At the PBEsol on r2SCAN geometries level, gold in place of an copper atom in amorphous Cu50Zr50 (mean over sites) (remark: not checked against measurements; a learned potential made the glass; some hops end in hardly any well; sites were chosen for an easy hop of the host's atom) shows a barrier to hop into a neighbouring Cu vacancy of 0.83 eV.